DFT results

O vacancy with added 2 F near the interface of Al2O3 on Al0.25Ga0.75N(0001), 1.1 Å into the amorphous Al2O3 from interface 2, the N face, (000-1), of Al0.25Ga0.75N against Al2O3
functional: HSE
remark: one site in one model; shallow levels aren't counted
sole stable charge state within the Al0.25Ga0.75N band gap: 0.00 e